{"formula": "gas-phase protolysis Co(acac)2 + H2O2 → Co(acac)(OOH) + Hacac", "case": "Hacac: acetylacetone (enol), acac: acetylacetonate", "xc": "ωB97X-D3(BJ)", "length of the newly formed Co–O bond in the first product [Å]": 1.84, "Co-O Mayer BO (bond formed, product 1)": 1.03, "q_Co (Hirshfeld, product 1) [e]": 0.43, "r(H–O) for the bond formed in the second product [Å]": 1.01, "Mayer bond order (MBO) of the newly formed H–O bond in the second product": 0.86}